According to DFT (r2SCAN), Ba2LaNbO6 [C2/m] has a shortest center-to-vertex distance in the La coordination polyhedron of 2.383 angstrom and a maximum first-shell bond length around lanthanum of 2.390 angstrom.
At the DFT-PBE level, LaYNb2O8 [C2] shows a shortest center-to-vertex distance in the La coordination polyhedron of 2.463 angstrom and a maximum first-shell bond length around lanthanum of 2.518 angstrom.
At the DFT-PBE level, LaYTa2O8 [P2] shows a shortest center-to-vertex distance in the La coordination polyhedron of 2.402 angstrom and a maximum first-shell bond length around lanthanum of 2.679 angstrom.
According to DFT-PBE, La2YLuO6 [Pm] has a shortest center-to-vertex distance in the La coordination polyhedron of 2.337 angstrom and a maximum first-shell bond length around lanthanum of 2.735 angstrom.
At the DFT-PBE level, LaLuF6 [P2/m] shows a shortest center-to-vertex distance in the La coordination polyhedron of 2.242 angstrom and a maximum first-shell bond length around lanthanum of 2.484 angstrom.